| Compound | Symmetry | Case | Method | Remark | Result |
|---|---|---|---|---|---|
| HfPtS2Se2 | - | 2D form | r2SCAN | doubtful | IP 6.04 eV |
| FeMoPBi | P3m1 | - | LDA | - | net magnetization 0.00 Bohr magnetons per atom |
| LuRhCo | Imma, No. 74 | - | r2SCAN | - | density of states within about 0.2 eV of the Fermi energy 0.591 states/eV per atom; spin polarization near EF -29.70 %; max. atomic spin moment ms 1.692 Bohr magnetons |
| In3AlSbN3 | Pmm2, No. 25 | - | PET-MAD-S 1.6 (machine-learned potential) | - | incompressibility 102 GPa |